Q: What does rev-vdW-DF2 give for an ordered monolayer of the phosphonic acid C12H27O3P (R-PO(OH)2 → RPO3* + H2, R = dodecyl) on bare Mo(110) (4.09 molecules per nm², 2 per cell) (remark: this kind of calculation missed its lab check; such tilts were far too large)?
A: The average angle between the molecular tails and the surface normal is 44.5 °.